Simulation summary

Task: estimate the PET-MAD-S 1.6 (machine-learned potential) result for GeSi3 (space group C2/m).
Answer: volume per atom 21 Å^3/atom

Task: estimate the PBE+D3(BJ) result for a sheet of MoSeTe (space group Cm) (3 layers) (remark: doubtful).
Answer: E_vac − E_VBM 4.2 eV